Computed values

| Compound | Symmetry | Case | Theory | Remark | Result |
|---|---|---|---|---|---|
| orthorhombic ordered Ge0.5Si0.5O2 | Cmmm, #65 | - | PW91 | doubtful: it includes the strain energy of another functional's geometry | formation energy -2.17 eV per atom |
| tetragonal FeCo3 | P4/mmm, #123 | (110) surface, 3.5 Å film | MEAM (force field) | - | surface energy 2.11 J/m² |
| orthorhombic TaWN2 | Imm2, #44 | Va_N⁰ center, 32-atom cell | PBE | - | mean outward shift of the defect site's first shell of neighbours -0.018 Å; largest shift of a host atom 0.104 Å |
| orthorhombic MgCd2S3 | Imm2, #44 | (010) surface, 6.1 Å film | PBEsol | - | electron affinity 3.92 eV |